Calculated properties

Formula; Case; Functional; Remark; Shortest bond from adsorbate Ni to surface Ni [Å]; Shortest bond from adsorbate C to surface Ni [Å]; Shortest bond from adsorbate N to surface Ni [Å]; Longest Ni-C bond length within the adsorbate [Å]; Longest C-C bond length within the adsorbate [Å]; Ni-N bond length within the adsorbate [Å]
NiCp(NO) adsorbed on Al/Ni-terminated NiAl(110) precovered with 22.4 Ni per nm²; 0.94 nm² of surface per periodic cell; rev-vdW-DF2; "the surface itself rearranges; the layer rearranges into a higher form than its reference, and a lower one may exist; an adsorbed state may be short-lived"; 2.39; 1.98; 1.75; 2.17; 1.47; 1.80